hexagonal CdS (P63mc, No. 186), started as P63mc by SevenNet-l3i5 (machine-learned potential) → energy relative to the P3m1 structure 1.48 meV/atom
TeAsI (P21/m) by DFT-LDA (remark: doubtful: it includes the strain energy of another functional's geometry) → energy relative to the P3m1 structure 15.47 meV/atom
15R-ZnS (R3m) by GGA-PBEsol → energy relative to the P3m1 structure 0.08 meV/atom
cubic ordered Si0.5Sn0.5 (F-43m, No. 216) by GGA-PBEsol → energy relative to the P3m1 structure 1.92 meV/atom
CuSbF6 (P-31c) by SevenNet-l3i5 (machine-learned potential) (remark: doubtful: it includes the strain energy of another functional's geometry) → energy relative to the P3m1 structure -25.27 meV/atom
zinc-blende SnC (F-43m) by PET-MAD-S 1.6+D3(BJ) (machine-learned potential) → energy relative to the P3m1 structure 1.45 meV/atom
B4 MgS, started as wurtzite by vdW-DF-cx (remark: doubtful: it includes the strain energy of another functional's geometry) → energy relative to the P3m1 structure -6.41 meV/atom
monoclinic AgScSe2 (C2/m, No. 12) by SevenNet-l3i5+D3(BJ) (machine-learned potential) → energy relative to the P3m1 structure -9.23 meV/atom
trigonal HgPbSe2 (P-3m1, No. 164) by SCAN (remark: doubtful: it includes the strain energy of another functional's geometry) → energy relative to the P3m1 structure 93.59 meV/atom
rock-salt HgS (Fm-3m, No. 225) by PET-OMat-S (machine-learned potential) → energy relative to the P3m1 structure 164.5 meV/atom
4H-CSi (P63mc, No. 186), started as P63mc by OFR2 → energy relative to the P3m1 structure 0.23 meV/atom